HSE06 predicts that YLuNi2In4 in Amm2 has an E_f of -0.53 eV per atom.

r2SCAN predicts that Cr3Ni2 in P4/mmm (remark: doubtful) has a volume per atom of 12.5 Å3/atom.